According to r²SCAN on r²SCAN+rVV10 geometries, the reaction Al-O + H2 → Al-H + H-O of one molecule with one Al-O bond in Zr₂Al₂O₇ in the amorphous state (mean value for 3 representative bonds) (remark: the same calculation in r2SCAN+rVV10 missed its lab check on reaction energies; a learned potential made the glass; the search is unsure in glasses with a metal; many such bonds gave no path; at some sites the attacked bond doesn't fully break) has an overall reaction energy from the free gas molecule and guest-free glass to the product (negative if downhill) of 1.45 eV. According to r²SCAN with HSE06 band edges, Ce on Ga's site in zinc-blende GaP (F-43m) (remark: not checked against measurements) has a zero-phonon line (ZPL) for electron capture at q = +1 of 1.71 eV, a reorganization energy for electron capture by the q = +1 defect of 0.10 eV and a 300 K emission peak width (FWHM) for capture of a CBM electron by the +1 charge state of 0.17 eV. At the HISS level, near-interfacial H_i defect in an a-Al₂O₃/a-SiO₂ stack (on the a-Al₂O₃ side, 1.5 Å from interface 1, bonds: 1 O at charge +1, 2 Al at charge -1) (remark: one site in one model; the H stays a proton, with its electrons on the stack's own atoms; its depth differs with its charge; the same calculation in HSE06 missed its lab check) shows an effective correlation energy U_eff at charge state 0 of -3.38 eV. According to r²SCAN on r²SCAN+rVV10 geometries, a Ta atom (in Cl4Ta; bonded to 4 Cl, and to O of the surface) of the adsorbed product of the step O-H* + TaCl5 → O-TaCl4* + HCl on hydroxylated hexagonal La2O3(0001), with 10.0 OH per nm² (coverage 0.83 per nm²) (remark: one of several forms of this termination; the surface is metastable, as it has a lower form; the product may have lower forms; a little less sure, as it converged slowly) has a Bader charge on core-ionised Ta, counting the hole's positive charge of 2.32 e and an adsorbate's uptake of Bader electrons in response to core ionisation (overstates the charge transfer) of 0.43.